With DFT-PBEsol, we obtain for Sn4S5TeSe2 [#8] a D(E) averaged from about 0.4 eV below to about 0.4 eV above EF of 0.168 states/eV per atom.
With DFT-PBE, we obtain for CoAg [#59] a D(E) averaged from about 0.4 eV below to about 0.4 eV above EF of 1.049 states/eV per atom, a spin polarisation of the electronic states near the Fermi level of -72.56 %, a maximum site-projected spin moment of 1.795 Bohr magnetons and an energy relative to the P-6m2 ordering of -29.44 meV/atom.
Calculations on Cu8SeS4Te3 [Cmm2] with DFT-PBEsol yield a D(E) averaged from about 0.4 eV below to about 0.4 eV above EF of 0.562 states/eV per atom.
Calculations on Ta2Pt2SSe7 [#6] with PBE+D3(BJ) yield a D(E) averaged from about 0.4 eV below to about 0.4 eV above EF of 0.360 states/eV per atom.
Calculations on HfTi2VO8 [#47] (uniaxially strained by -2% along [001]) with DFT-PBEsol yield a D(E) averaged from about 0.4 eV below to about 0.4 eV above EF of 0.230 states/eV per atom, a spin polarisation of the electronic states near the Fermi level of 92.50 %, a maximum site-projected spin moment of 0.994 Bohr magnetons, an E_strained − E_unstrained of 5.865 meV/atom and a uniaxial stress (tension positive) of -8.622 GPa.
Calculations on W2ZrN3 [#156] (in the W2MoN3 lattice) with PW91 yield a D(E) averaged from about 0.4 eV below to about 0.4 eV above EF of 0.470 states/eV per atom.
Calculations on WMo3SeTe7 [#6] (biaxially strained by +2.4% in the (001) plane) with DFT (LDA) yield a D(E) averaged from about 0.4 eV below to about 0.4 eV above EF of 0.400 states/eV per atom.
Calculations on Nb3W3Co6Ni [#8] with DFT (r2SCAN) yield a D(E) averaged from about 0.4 eV below to about 0.4 eV above EF of 1.031 states/eV per atom.
With PBE+D3(BJ), we obtain for 4Hc-TaSe2 [P63mc] (remark: doubtful) a D(E) averaged from about 0.4 eV below to about 0.4 eV above EF of 0.651 states/eV per atom.
With DFT (r2SCAN), we obtain for Pd3Ni4Ge4Si [#107] ((001) plane strained biaxially by +2%, remaining dimensions unchanged) a D(E) averaged from about 0.4 eV below to about 0.4 eV above EF of 0.412 states/eV per atom, an E_strained − E_unstrained of 10.09 meV/atom and a mean in-plane normal stress in the tension-positive convention of 5.799 GPa.
Calculations on La2V2O9 [C2/m] (at 10 GPa) with DFT (r2SCAN) yield a D(E) averaged from about 0.4 eV below to about 0.4 eV above EF of 0.079 states/eV per atom.
Calculations on GePb7C7Sn [P3m1] with DFT (r2SCAN) (remark: doubtful) yield a D(E) averaged from about 0.4 eV below to about 0.4 eV above EF of 0.205 states/eV per atom.
Calculations on HfV4Si3 [#140] with rVV10 yield a D(E) averaged from about 0.4 eV below to about 0.4 eV above EF of 0.816 states/eV per atom.
With DFT (LDA), we obtain for HfZr2NbO8 [#82] (uniaxially strained by -2% along [001]) (remark: doubtful) a D(E) averaged from about 0.4 eV below to about 0.4 eV above EF of 0.328 states/eV per atom.
Calculations on LiCuZr4S8 [#216] with DFT-PBE (remark: doubtful) yield a D(E) averaged from about 0.4 eV below to about 0.4 eV above EF of 0.384 states/eV per atom.
Calculations on BFN [#123] (P4/mmm ordered phase, 33% dissimilar pairs) with TPSS yield a D(E) averaged from about 0.4 eV below to about 0.4 eV above EF of 0.204 states/eV per atom, a spin polarisation of the electronic states near the Fermi level of -43.32 % and a maximum site-projected spin moment of 3.456 Bohr magnetons.